DFT results

Within PBEsol, a freestanding 3.05 nm thick membrane with (110) surface orientation, made of Pt (Fm3̄m, No. 225) (22 atomic layers, 300 K, current along [1-10], by projection on atomic spheres) is found to have a fraction of the ballistic conductance carried by layer 7 from the top of 4.5 %, a fraction of the ballistic conductance carried by layer 8 from the top of 4.5 %, a fraction of the ballistic conductance carried by layer 9 from the top of 4.5 %, a fraction of the ballistic conductance carried by layer 10 from the top of 4.4 % and a fraction of the ballistic conductance carried by layer 11 from the top of 4.6 %.

Within r2SCAN, a freestanding [100]-oriented nanowire, 0.85 nm in diameter, of CoSi₂ (Fm3̄m, No. 225) (24 atoms per repeat, as Co8Si16, 300 K, current along the wire, by projection on atomic spheres) (remark: magnetic here, unlike the bulk, perhaps spuriously; functionals differ widely on its moments; very sensitive to the Fermi level; a lower magnetic state may have been missed) is found to have a ballistic conductance projected onto the under-coordinated atoms, normalised to the total of 84.0 %.

Within r2SCAN, a freestanding 0.41 nm thick membrane with (112̄0) surface orientation, made of Ru (P6₃/mmc, No. 194) (3 atomic layers, 300 K, current along [0001], by projection on atomic spheres) (remark: magnetic here, unlike the bulk, perhaps spuriously; functionals differ widely on its moments; very sensitive to the Fermi level) is found to have a fraction of the ballistic conductance carried by layer 1 from the top of 26.5 % and a fraction of the ballistic conductance carried by layer 2 from the top of 46.9 %.

Within r2SCAN, a free-standing 2.95 nm thick (110) film of RuAl (Pm-3m) (14 atomic layers, 300 K, current along [001], by projection on atomic spheres) (remark: magnetic here, unlike the bulk, perhaps spuriously; functionals differ widely on its moments) is found to have a layer-resolved ballistic conductance fraction (layer 1 from the top, mixed Al–Ru plane) of 7.6 %, a layer-resolved ballistic conductance fraction (layer 2 from the top, mixed Al–Ru plane) of 6.9 %, a layer-resolved ballistic conductance fraction (layer 3 from the top, mixed Al–Ru plane) of 6.7 %, a layer-resolved ballistic conductance fraction (layer 4 from the top, mixed Al–Ru plane) of 7.1 %, a layer-resolved ballistic conductance fraction (layer 5 from the top, mixed Al–Ru plane) of 7.1 % and a layer-resolved ballistic conductance fraction (layer 6 from the top, mixed Al–Ru plane) of 7.4 %.

Within r2SCAN, a free-standing 0.67 nm thick (111) film of Ta (Im-3m) (7 atomic layers, 300 K, current along [10-1], by projection on atomic spheres) (remark: magnetic here, unlike the bulk, perhaps spuriously; functionals differ widely on its moments) is found to have a fraction of the ballistic conductance carried by layer 1 from the top of 15.9 %, a fraction of the ballistic conductance carried by layer 2 from the top of 17.0 %, a fraction of the ballistic conductance carried by layer 3 from the top of 11.2 % and a fraction of the ballistic conductance carried by layer 4 from the top of 11.7 %.

A freestanding 0.67 nm thick membrane with (010) surface orientation, made of NiSi (Pnma, No. 62) (4 atomic layers, with 3.5 N atoms/nm² adsorbed in an ordered layer on the top face, 300 K, current along [100], by projection on atomic spheres) was studied in r2SCAN, where its G_ads/G_total (ballistic, adsorbed N) equals 1.6 %, its layer-resolved ballistic conductance fraction (layer 1 from the top, mixed Ni–Si plane) equals 19.5 %, its layer-resolved ballistic conductance fraction (layer 2 from the top, mixed Ni–Si plane) equals 21.6 %, its layer-resolved ballistic conductance fraction (layer 3 from the top, mixed Ni–Si plane) equals 24.0 % and its layer-resolved ballistic conductance fraction (layer 4 from the top, mixed Ni–Si plane) equals 33.3 %.

A free-standing 0.85 nm thick (001) film of TiSi2 (Fddd) (with a the shortest axis and c the longest, 4 atomic layers, 300 K, current along [1-10], by projection on atomic spheres) was studied in r2SCAN, where its layer-resolved ballistic conductance fraction (layer 1 from the top, mixed Ti–Si plane) equals 32.1 % and its layer-resolved ballistic conductance fraction (layer 2 from the top, mixed Ti–Si plane) equals 17.9 %.

A free-standing 1.34 nm diameter [110] nanowire of NiSi2 (Fm-3m) (41 atoms per repeat, as Ni14Si27, 300 K, current along the wire, by projection on atomic spheres) was studied in r2SCAN, where its ballistic conductance projected onto the under-coordinated atoms, normalised to the total equals 77.0 %.

A freestanding 0.61 nm thick membrane with (110) surface orientation, made of NiAl (Pm3̄m, No. 221) (3 atomic layers, with 8.6 F atoms/nm² adsorbed in an ordered layer on the top face, 300 K, current along [001], by projection on atomic spheres) was studied in r2SCAN, where its G_ads/G_total (ballistic, adsorbed F) equals 3.5 %, its layer-resolved ballistic conductance fraction (layer 1 from the top, mixed Al–Ni plane) equals 38.6 %, its layer-resolved ballistic conductance fraction (layer 2 from the top, mixed Al–Ni plane) equals 30.3 % and its layer-resolved ballistic conductance fraction (layer 3 from the top, mixed Al–Ni plane) equals 27.6 %.

A free-standing 0.68 nm thick (100) film of Mo3Al (Pm-3n) (5 atomic layers, both faces Al/Mo-terminated, 300 K, current along the less conductive in-plane <100> axis, by projection on atomic spheres) was studied in r2SCAN (remark: magnetic here, unlike the bulk, perhaps spuriously; functionals differ widely on its moments), where its layer-resolved ballistic conductance fraction (layer 1 from the top, mixed Al–Mo plane) equals 28.7 %, its G_layer/G_total (ballistic, layer 2 from the top, Mo) equals 13.6 % and its layer-resolved ballistic conductance fraction (layer 3 from the top, mixed Al–Mo plane) equals 15.5 %.

Within r2SCAN, a freestanding 0.88 nm thick membrane with (100) surface orientation, made of CoSi (P2₁3, No. 198) (16 atomic layers, both faces Co/Si-terminated and cut 0.87 Å above the next Co/Si layer, 300 K, current along the less conductive in-plane <100> axis, by projection on atomic spheres) (remark: magnetic here, unlike the bulk, perhaps spuriously; functionals differ widely on its moments) is found to have a G_layer/G_total (ballistic, layer 7 from the top, Si) of 0.8 %, a G_layer/G_total (ballistic, layer 8 from the top, Co) of 9.9 %, a G_layer/G_total (ballistic, layer 9 from the top, Co) of 9.1 %, a G_layer/G_total (ballistic, layer 10 from the top, Si) of 0.9 %, a G_layer/G_total (ballistic, layer 11 from the top, Si) of 0.6 % and a G_layer/G_total (ballistic, layer 12 from the top, Co) of 9.8 %.

A freestanding 1.21 nm thick membrane with (100) surface orientation, made of NbAs (I4₁md, No. 109) (7 atomic layers, 300 K, current along [010], by projection on atomic spheres) was studied in r2SCAN (remark: magnetic here, unlike the bulk, perhaps spuriously; functionals differ widely on its moments; very sensitive to the Fermi level), where its layer-resolved ballistic conductance fraction (layer 7 from the top, mixed Nb–As plane) equals 21.5 %.

Within r2SCAN, a freestanding 1.69 nm thick membrane with (111) surface orientation, made of PtAl (P2₁3, No. 198) (24 atomic layers, unlike faces with the top one Pt-terminated and cut 0.87 Å above the next Al layer, 300 K, current along [10-1], by projection on atomic spheres) is found to have a G_layer/G_total (ballistic, layer 13 from the top, Pt) of 2.3 %, a G_layer/G_total (ballistic, layer 14 from the top, Al) of 1.0 %, a G_layer/G_total (ballistic, layer 15 from the top, Pt) of 7.0 %, a G_layer/G_total (ballistic, layer 16 from the top, Al) of 0.2 %, a G_layer/G_total (ballistic, layer 17 from the top, Pt) of 2.6 % and a G_layer/G_total (ballistic, layer 18 from the top, Al) of 1.0 %.

Within r2SCAN, a freestanding 2.99 nm thick membrane with (111) surface orientation, made of Al (Fm3̄m, No. 225) (13 atomic layers, 300 K, current along [10-1], by projection on atomic spheres) is found to have a fraction of the ballistic conductance carried by layer 7 from the top of 6.9 %.

A free-standing 3.02 nm thick (111) film of W (Im-3m) (33 atomic layers, 300 K, current along [10-1], by projection on atomic spheres) was studied in r2SCAN, where its fraction of the ballistic conductance carried by layer 7 from the top equals 2.4 %, its fraction of the ballistic conductance carried by layer 8 from the top equals 3.0 %, its fraction of the ballistic conductance carried by layer 9 from the top equals 2.7 %, its fraction of the ballistic conductance carried by layer 10 from the top equals 3.1 %, its fraction of the ballistic conductance carried by layer 11 from the top equals 2.5 % and its fraction of the ballistic conductance carried by layer 12 from the top equals 2.8 %.